* InN (P6_3mc, no. 186), slip by 1/3[-12-10] on the (10-10) plane, for the 2.05 Å interplanar gap, with 2×10²⁰ valence-band holes per cubic centimetre: r2SCAN meta-GGA modulus of the Burgers vector for this slip 3.548 Å
* Zr (P6_3/mmc, no. 194), slip by 1/3[-12-10] on the (10-10) plane, ε∥ = −2% (biaxial, in-plane, tension positive): r2SCAN meta-GGA modulus of the Burgers vector for this slip 3.180 Å